HSE06//r2SCAN+rVV10 predicts that the reaction O(surface) + 2 HBr(g) → 2 Br(surface) + H2O(g) on initially bare rutile GeO2(110), after replacing 2.8 O per nm² by 2 Br each (1.07 nm² cell) (remark: not checked against measurements; sensitive to the slab's thickness) has a mean energy of reaction for building up this coverage from zero of -0.68 eV and an incremental reaction energy, averaged from 1.9 per nm² up to this coverage of -0.23 eV.
RPBE//r2SCAN+rVV10 predicts that the reaction O(surface) + 1/2 S2(g) → S(surface) + 1/2 O2(g) on initially bare α-MoO3(010), after replacing 5.4 O per nm² by S (surface unit cell of 1.29 nm²) (remark: not checked against measurements; the slab may be too thin) has a mean energy of reaction for building up this coverage from zero of 1.67 eV.